Simulation summary

YNiAu [P21/c], (001) surface, 3.4 Å film by DFT-LDA (remark: doubtful: it includes the strain energy of another functional's geometry) => surface energy 2.00 J/m2
W4STe7 [P3m1], As substituting for Te (site 1 of 7), 1 in 28 by CAM-B3LYP (remark: doubtful) => net spin moment of the cell 0.500 μB, largest spin moment on one atom 0.101 μB
Ga5PSb4 [I-4], Ge substituting for Ga (next to 4 Sb), 1 in 20 by r²SCAN+D3(BJ) (remark: doubtful) => substitution energy 1.20 eV
KAgF6 [R-3m, #166], Hg-for-Ag substitution (HgAg), site fraction 1/4 by MACE-MPA-0 (machine-learned potential) => substitution energy 0.63 eV
TaIr3Al2 [P4/mmm, #123], In-for-Al substitution (InAl), site fraction 1/8 by r2SCAN meta-GGA => lattice constant a 2.931 Å, lattice constant c 10.12 Å, mean distance from the doped site to its 8 nearest neighbours 2.671 Å, change in volume per atom 2.160 %
hexagonal perovskite Ba5Ta4O15, Ge-for-O substitution (GeO) (site 3 of 3), site fraction 1/15 by TASK (remark: doubtful: the moment doesn't fit the electron count, so bands are partly filled on this k-mesh) => net spin moment of the cell 1.506 μB, largest spin moment on one atom 0.579 μB
Ni2SiO4 [Fd-3m], Se substituting for Ni, 1 in 8 by r2SCAN meta-GGA => net spin moment of the cell 14 μB, largest spin moment on one atom 1.696 μB
HfWTi2O8 [Cmmm, #65] by HSE06 hybrid DFT (remark: doubtful: it includes the strain energy of another functional's geometry) => formation energy -2.85 eV/atom
Cs3RbHg2Sn2 [Pm], K substituting for Rb, 1 in 4 by vdW-DF-C09 (remark: doubtful: it includes the strain energy of another functional's geometry) => substitution energy 0.03 eV
MgCu5 [F-43m, #216], Zn-for-Mg substitution (ZnMg), site fraction 1/4 by AM05 => density of states within about 0.4 eV of the Fermi level 0.339 states/eV per atom
PaCl4 [I41/amd] by r2SCAN meta-GGA => largest spin moment on one atom 1.041 μB
Sc3FeGa3Sn2 [P-62m, #189], (10-10) face, 12.0 Å thick by DFT-LDA => density of states within about 0.2 eV of the Fermi level 0.559 states/eV per atom
K2TlInO4 [P2/m, #10], Ga-for-In substitution (GaIn), site fraction 1/4 by r²SCAN+rVV10 => substitution energy 0.08 eV
ordered Ge0.25Si0.75 [Pmmn, #59], neutral Si vacancy (VSi) (next to 1 Ge and 3 Si), 32-atom simulation cell by r2SCAN meta-GGA => mean outward shift of the defect site's first shell of neighbours -0.120 Å, largest shift of a host atom 0.187 Å
Cs2RbK2LiBi2 [R3m] by GGA-PBEsol => electron effective mass 0.10 m_e
BaPdTe, (110) film, about 11 Å thick (on the ordered crystal's own axes), with Sr for the outermost Ba by HSE06 hybrid DFT => electron affinity 2.88 eV